optB88-vdW//rev-vdW-DF2 gives the reaction Ti(N(CH3)2)3Cp(g) + 2 SiH3CH3(g) → TiSi2(s) + CpH(g) + HN(CH3)2(g) + 2 CH3NCH2(g) + 2 H2(g) + 2 CH4(g) (remark: this method missed its lab check, putting depositions too far uphill) a ΔE_rxn (electronic) of 2.73 eV, a ΔG at 200 °C with each gas at 1 bar of -0.63 eV, a ΔG at 300 °C with each gas at 1 bar of -1.29 eV and a ΔG at 400 °C with each gas at 1 bar of -1.94 eV.
optB88-vdW//rev-vdW-DF2 gives the reaction Co(acac)2(g) + 4 SiH3Cl(g) → CoSi2(s) + 3/2 CH3CCC(CH3)O(g) + 2 SiCl2(g) + 5/2 CO(g) + 17/2 H2(g) (acac: acetylacetonate) (remark: this method missed its lab check, putting depositions too far uphill) a ΔE_rxn (electronic) of 7.80 eV, a ΔG at 200 °C with each gas at 1 bar of 0.39 eV, a ΔG at 300 °C with each gas at 1 bar of -0.93 eV and a ΔG at 400 °C with each gas at 1 bar of -2.26 eV.
RPBE//rev-vdW-DF2 predicts that the reaction Ni(iPr-dad)2(g) + 3/4 [AlH(CH3)2]2(g) → NiAl(s) + 1/2 Al(CH3)3(g) + 4 CH3CH(CH3)NCH2(g) + 1/2 CH3CCH(g) (iPr-dad: 1,4-diisopropyl-1,4-diazabutadiene) (remark: this method missed its lab check, putting depositions too far uphill) has a ΔE_rxn (electronic) of 0.04 eV, a ΔG at 200 °C with each gas at 1 bar of -2.88 eV, a ΔG at 300 °C with each gas at 1 bar of -3.46 eV and a ΔG at 400 °C with each gas at 1 bar of -4.03 eV.
optB88-vdW//rev-vdW-DF2 predicts that the reaction Ru(acac)3(g) + 5 O3(g) → Ru(s) + 6 CO2(g) + 9 CO(g) + 21/2 H2(g) (acac: acetylacetonate) (remark: this method missed its lab check, putting depositions too far uphill) has a ΔE_rxn (electronic) of -24.09 eV, a ΔG at 200 °C with each gas at 1 bar of -39.40 eV, a ΔG at 300 °C with each gas at 1 bar of -42.08 eV and a ΔG at 400 °C with each gas at 1 bar of -44.77 eV.
optB88-vdW//rev-vdW-DF2 gives the reaction Co(acac)2(g) + 5/3 (CH3)2NNH2(g) → Co(s) + 5/3 CH3NCH2(g) + 5/3 HCN(g) + 4 CO(g) + 13/3 CH4(g) (acac: acetylacetonate) (remark: this method missed its lab check, putting depositions too far uphill) a ΔE_rxn (electronic) of 4.18 eV, a ΔG at 200 °C with each gas at 1 bar of -3.34 eV, a ΔG at 300 °C with each gas at 1 bar of -4.72 eV and a ΔG at 400 °C with each gas at 1 bar of -6.10 eV.
optB88-vdW//rev-vdW-DF2 gives the reaction Cu(hfac)(cod)(g) + 21/4 N2O(g) → Cu(s) + cod(g) + 5/4 CF4(g) + 7/2 CO2(g) + 1/4 CO(g) + 21/4 N2(g) + HF(g) (cod: 1,5-cyclooctadiene, hfac: hexafluoroacetylacetonate) (remark: this method missed its lab check, putting depositions too far uphill) a ΔE_rxn (electronic) of -13.58 eV, a ΔG at 200 °C with each gas at 1 bar of -18.27 eV, a ΔG at 300 °C with each gas at 1 bar of -19.16 eV and a ΔG at 400 °C with each gas at 1 bar of -20.05 eV.
rev-vdW-DF2 predicts that the reaction 2 Ni(dmap)2(g) + 13 AlH(CH3)2(g) → Ni2Al3(s) + 4 Al(dmap)(CH3)2(g) + 6 Al(CH3)3(g) + 13/2 H2(g) (dmap: 1-dimethylamino-2-propoxide) (remark: this method missed its lab check, putting depositions too far uphill) has a ΔE_rxn (electronic) of -17.12 eV, a ΔG at 200 °C with each gas at 1 bar of -16.07 eV, a ΔG at 300 °C with each gas at 1 bar of -15.93 eV and a ΔG at 400 °C with each gas at 1 bar of -15.79 eV.
optB88-vdW//rev-vdW-DF2 gives the reaction ZrCp2Cl2(g) + Si3H8(g) → ZrSi2(s) + 2 CpH(g) + SiCl2(g) + 3 H2(g) (remark: this method missed its lab check, putting depositions too far uphill) a ΔE_rxn (electronic) of 3.07 eV, a ΔG at 200 °C with each gas at 1 bar of 0.57 eV, a ΔG at 300 °C with each gas at 1 bar of 0.09 eV and a ΔG at 400 °C with each gas at 1 bar of -0.39 eV.
rev-vdW-DF2 predicts that the reaction Rh(hfac)(CO)2(g) + 3/4 Al(CH3)3(g) → Rh(s) + 3/4 Al(hfac)(CH3)2(g) + 1/2 CF3CHO(g) + 1/2 C2H4(g) + 2 CO(g) (hfac: hexafluoroacetylacetonate) (remark: this method missed its lab check, putting depositions too far uphill) has a ΔE_rxn (electronic) of 0.35 eV, a ΔG at 200 °C with each gas at 1 bar of -1.11 eV, a ΔG at 300 °C with each gas at 1 bar of -1.39 eV and a ΔG at 400 °C with each gas at 1 bar of -1.67 eV.
RPBE//rev-vdW-DF2 gives WOF₄(g) + CH₃OH(g) → W(s) + CO₂(g) + 4 HF(g) (remark: this method missed its lab check, putting depositions too far uphill) a ΔE_rxn (electronic) of 2.81 eV, a ΔG at 200 °C with each gas at 1 bar of 0.84 eV, a ΔG at 300 °C with each gas at 1 bar of 0.46 eV and a ΔG at 400 °C with each gas at 1 bar of 0.08 eV.